Calculated properties

1. underdense amorphous InGaZnO4 of density 5.53 g/cm³, O atom (bonded to 2 Ga and 1 Zn; 2.37 Å from the defect) at an O vacancy holding two H (charge +2; as one H on metal and a hydroxyl; the missing O was bonded to 1 In and 2 Ga; nearest metals Ga at 1.7 Å, In at 2.2 Å, Ga at 2.5 Å, Zn at 3.0 Å and Ga at 3.5 Å): r²SCAN (remark: such values missed their lab check; a learned potential made the glass) nuclear quadrupole coupling constant C_Q of ¹⁷O 4.77 MHz, electric-field-gradient (EFG) asymmetry η 0.81